Calculated properties

Q: What does DFT (r2SCAN) give for Pd2PtGa (P4/mmm)?
A: The resistivity times mean free path along worst axis is 9.29 ×10⁻¹⁶ Ω m².

Q: What does DFT (r2SCAN) give for InW4Se8 (F-43m)?
A: The other spins edge below the valence band top is 0.09 eV and the other spins edge above the conduction band bottom is 0.75 eV.